DFT results

At the r²SCAN+D3(BJ) level, a neutral Se-on-Pt antisite (site 3 of 3) in VPt3SSe7 [Pm] (24-atom cell) shows a mean density of states in a window of roughly ±0.4 eV centred on E$_{F}$ of 0.341 states/eV per atom, an electron spin polarization in an energy window around E$_{F}$ of 41.17 %, a total spin magnetic moment of the cell of 3.13 Bohr magnetons and a highest spin magnetic moment among all atomic sites of 1.675 Bohr magnetons.